Calculations on the nearest metal to an H on metal at interstitial H (charge -1) in amorphous Ga-Zn-O with Ga:Zn = 5:1 with r2SCAN ΔSCF (remark: not checked against measurements; a learned potential made the glass; some sites include a lasting rearrangement of the glass; most sites probably have a lower form) yield a dispersion (1 s.d.) of gallium 2p core-level shifts among the 7 such sites occupied by gallium of 0.27 eV.
Calculations on the nearest metal to an H on metal at an O vacancy holding one H (charge +1) in a-InGaZnO4 (low density, 4.75 g/cc) with LAK ΔSCF on r2SCAN geometries (remark: not checked against measurements; a learned potential made the glass; some sites include a lasting rearrangement of the glass) yield a dispersion (1 s.d.) of gallium 2p core-level shifts among the 12 such sites occupied by gallium of 0.29 eV and a dispersion (1 s.d.) of indium 3d core-level shifts among the 7 such sites occupied by indium of 0.22 eV.
Calculations on a metal with a share of the trapped electrons at an O vacancy holding one H (charge -1; with two electrons trapped on metals) in amorphous mixed oxide of indium, gallium and zinc in the atomic proportions 1:4:1 with HSE06 ΔSCF on r2SCAN geometries (remark: not checked against measurements; a learned potential made the glass; some sites may ionize in a larger cell; some sites include a lasting rearrangement of the glass; most sites are probably less stable than at charge +1) yield a dispersion (1 s.d.) of gallium 2p core-level shifts among the 7 such sites occupied by gallium of 0.41 eV.